Simulation summary

BEEF-vdW predicts that Fe₂CoNi₂ [R3̄m] has a net spin moment of 1.6 μB/atom.